DFT results

Formula	Symmetry	Case	Functional	Remark	E_surf [J/m2]
Y2ScAlO6	P-6m2	(11-20) surface, 3.5 Å film	MACE-MPA-0 (machine-learned potential)	-	0.84
InGaP2	Pmn21	(100) surface, 8.0 Å film	rSCAN	doubtful: it includes the strain energy of another functional's geometry	0.76